DFT results

hydroxylated (-111) face of monoclinic-phase HfO₂ bearing 2.3 terminal and 2.3 bridging OH groups per square nanometer, surface Hf atom (bonded to 6 O, and to O of the adsorbate; 1.8 Å below the adsorbate-free surface's top heavy atom) beside intact adsorbed BuOH, adsorption density 0.76 nm⁻²; HSE06 ΔSCF on r²SCAN+rVV10 geometries (remark: its lab check passed, but had no case like this; less sure for a transition metal in a compound); Hf 4f7/2 chemical shift referenced to the substrate's own Hf 4f7/2 line 0.17 eV